First-principles data

crystal  space group  system  method  remark  result
the aqueous cleavage of the Si-O bond of Si(OSiH3)(OH)2-OSiH3 (a cluster model of SiO2) by F⁻  -  2 further explicit waters, etchant at 1 mol/L, associative path  ωB97M-V/C-PCM//B3LYP-D4  this method missed its lab check  Gibbs free energy barrier at 25 °C (largest rise from the reactants or any preceding minimum) 44.7 kJ mol⁻¹; log10(k_Eyring/s⁻¹) per bond at 25 °C with 1 mol/L etchant 5.0
reaction Rh(cod)(Cp)* + O* → Rh(cyclo[CCHCHCHCH])(cod)* + OH* on Rh(111)  -  cod: 1,5-cyclooctadiene  harmonic transition-state theory on rev-vdW-DF2  this method missed its lab check on barriers; an adsorbate's ring lies on the surface, and has nearly left its metal  log10(k_rev/s⁻¹) at 300 °C, per site at unit coverages -10.6
β-Si3N4(0001) with 6.0 NH2/nm² and 6.0 NH/nm²  -  band of the rock of NH2 bonded to Si (the lower in wavenumber of 2 such; one mode per cell) at the reacting site after the step Ru(chd)(CO)3 → Ru(chd)(CO)2* + CO (chd = 1,3-cyclohexadiene), 1.5 nm² cell  r2SCAN+rVV10  not checked against measurements; the product may have lower forms  integrated IR absorption intensity per cell, polarised along the surface normal 0.7 km/mol
amorphous Ga2O3 (a-Ga2O3)  -  Ga atom (bonded to 4 O; 2.35 Å from the defect) at interstitial H (charge +1; as a hydroxyl; nearest metals Ga at 2.3 Å, Ga at 2.3 Å, Ga at 2.5 Å, Ga at 2.5 Å and Ga at 3.1 Å)  DFT-r2SCAN  not checked against measurements; a learned potential made the glass; without the cell's charged background, about 0.2 eV higher per unit of positive charge; with the core hole its sign may differ  initial-state Ga 1s core-level shift (CLS) from the mean Ga binding energy in the defect-free film 0.02 eV; Ga 1s binding energy shift in the initial-state approximation, relative to the same atom without the defect 0.27 eV
the aqueous conversion of [Co(C5H7O2)2(H2O)2] (octahedral, quartet, ligand bound by 4 carbonyl O) to [Co(C5H7O2)2] (tetrahedral, quartet, ligand bound by 4 carbonyl O)  -  balanced by liquid water; ligand, in any protonation state: acetylacetonate  PBE0-D3(BJ)/SMD//B3LYP-D4 with no outer waters  not checked against measurements  standard Gibbs free energy change at 25 °C -0.1 kJ mol⁻¹
HfZrO4  Pc  Fe_Hf, net spin 5 μB at charge -1 and 4 μB at charge -2  DFT-HSE06  from an extrapolated curve; such barriers missed their lab check, and real ones can be far lower  ΔEb for electron capture, q = -1 (classical, from potential energy curves along the configuration coordinate) 0.45 eV
hydrogen interstitial (H_i) in amorphous In-Zn oxide with In:Zn = 1:2  -  mean over samples  HISS + transition-state theory with r2SCAN prefactors  a learned potential made the glass; the activation energy is too high, to judge by measurements  log10 of the defect diffusion coefficient in cm²/s at 100 °C, with the Fermi level at the CBM and trapping at charge -1 -17.9; log10 of the defect diffusion coefficient in cm²/s at 200 °C, with the Fermi level at the CBM and trapping at charge -1 -14.3; log10 of the defect diffusion coefficient in cm²/s at 300 °C, with the Fermi level at the CBM and trapping at charge -1 -11.9; log10 of the defect diffusion coefficient in cm²/s at 400 °C, with the Fermi level at the CBM and trapping at charge -1 -10.3
cleavage of the Si–N bond of SiF2-NH in cyclic SiF2NH(SiH2NH), a cluster model for silicon nitride, by aqueous OH⁻  -  3 further explicit waters, etchant at 1 mol/L, associative path  r2SCAN-D4/SMD//B3LYP-D4  this method missed its lab check  Gibbs free energy of the reactant complex relative to the separated reactants at 25 °C 32.6 kJ mol⁻¹; G_rel of the Si–O bond-forming, H-transfer transition state TS1 (25 °C, zero at separated reactants) 33.3 kJ mol⁻¹; ΔG(separated reactants → intermediate adduct) at 25 °C -56.0 kJ mol⁻¹; Gibbs free energy of TS2 (Si–N bond cleavage with 2 H transfers) relative to the separated reactants at 25 °C -57.8 kJ mol⁻¹; relative Gibbs energy of the post-reaction complex (25 °C, separated reactants as zero) -157.8 kJ mol⁻¹
4H-SiC  P63mc  interstitial Au, 4H polytype, charge -1, on the Si site with 4 C at 1.88 to 1.89 Å, atom: Si with 3 C at 1.86 to 1.98 Å, 1 Au at 2.27 Å and 5 Si at 2.34 to 2.48 Å, part of the defect  PBEsol ΔSCF on r2SCAN geometries  such values missed their lab check; the frozen core may make Si's shifts 10 to 20% too large  Si 2p BE shift referenced to the mean over Si sites in the pristine host -0.77 eV
amorphous In-Ga oxide (In:Ga = 2:1)  -  O atom (bonded to 2 In and 1 Ga at 1.83 to 2.19 Å), defect-free, quenched sample 3  LAK on r2SCAN geometries  such values missed their lab check; a learned potential made the glass  C_Q(¹⁷O) 4.92 MHz
Ga3AlP4  P-43m  H on P's site, an ordered alloy  DD-RSH-CAM  -  d_min(H–Al), q = +2 1.68 Å; magnitude of the H displacement from its lattice site for defect charge +2 0.54 Å; d_min(H–Ga), q = 0 1.81 Å; magnitude of the H displacement from its lattice site for defect charge 0 1.22 Å; d_min(H–Ga), q = -1 1.64 Å; magnitude of the H displacement from its lattice site for defect charge -1 1.17 Å
β-ZrF4(100) slab  -  ligand transfer F* + SiCl4 → Cl* + SiFCl3, which hands Cl to a top Zr atom (originally bonded to 6 F; already with 1 Cl in place of as many F), 1.54 nm² cell  rev-vdW-DF2//r2SCAN+rVV10  r2SCAN+rVV10 missed its lab check on barriers  E(TS) − E(adsorbed state) 0.89 eV; transition-state energy relative to the separated reactants 0.54 eV; Ea,rev (from the adsorbed products) 0.73 eV; overall barrier including desorption (largest rise from any state to a later one) 0.89 eV
polar o-ZrO2 with 6.25% of the cations replaced by Ca and 3.12% of the O sites left vacant as compensation  -  clamped to the polar phase's (001) plane at 0% biaxial strain, in its own lowest orientation, one quasi-random Zr30Ca2O62 cell  DFT-PBEsol  not checked against measurements; the best-oriented polar phase is strongly distorted  pseudocubic lattice parameter, shortest axis 5.079 Å; intermediate axis length of the pseudocubic unit cell 5.123 Å; long-axis lattice parameter of the pseudocubic cell 5.206 Å
cubic BN  -  Si_B–Vac_B complex, charge -1, spin 1/2, about Cs symmetry, nucleus: B with 4 N at 1.52 to 1.58 Å, 1.52 Å from the atom with the most spin, mean of 2 alike  PBEsol on HSE06 geometries  -  isotropic component of the boron-11 hyperfine interaction -12.9 MHz; A_dip(¹¹B) (A∥ = A_iso + 2A_dip) 2.34 MHz; e²qQ/h for ¹¹B 0.45 MHz; spin-up minus spin-down electron count in the atom's Voronoi cell -0.001 electrons
amorphous In-Zn oxide (In:Zn = 2:1)  -  In atom (with a share of the trapped electrons; neighbours O at 2.08, 2.22, 2.36 and 2.56 Å; nearest metal Zn at 3.11 Å; 2.16 Å from the defect) at interstitial H (charge -1; as a hydroxyl; nearest metals In at 2.2 Å, In at 2.5 Å, Zn at 2.5 Å, In at 2.9 Å and Zn at 3.2 Å)  LAK ΔSCF on r2SCAN geometries  not checked against measurements; a learned potential made the glass; it may ionize in a larger cell; metals trap two of the electrons, and in HSE06 such forms are almost never as stable as charge +1; without the cell's charged background, about 0.2 eV higher per unit of positive charge  In 3d core-level binding energy shift relative to the In average in the defect-free film -0.71 eV
the reaction SiH2I2* → SiHI2* + H* on Ru/Si-terminated CsCl-type RuSi(110) precovered with 5.1 I per nm²  -  0.97 nm² cell  harmonic transition-state theory on RPBE//rev-vdW-DF2  the reactant is unbound in this method, so this means little  log10 of the forward rate coefficient in s⁻¹ at 200 °C 3.8; log10 of the forward rate coefficient in s⁻¹ at 300 °C 5.4; log10 of the forward rate coefficient in s⁻¹ at 400 °C 6.5